DFT results

Q: What does HSE06 give for Co3Ni2Pt3 (No. 69)?
A: The atomic volume is 13.5 Å³ per atom.

Q: What does rVV10 give for MoSTe (No. 8) (+3% axial strain in the [010] direction)?
A: The atomic volume is 23.2 Å³ per atom.

Task: estimate the LDA result for Zn2Be3Te5 (I-4m2).
Answer: atomic volume 23.8 Å³ per atom

Q: What does r²SCAN give for Cs2Rb2AuBr3 (Cmmm)?
A: The atomic volume is 45.4 Å³ per atom.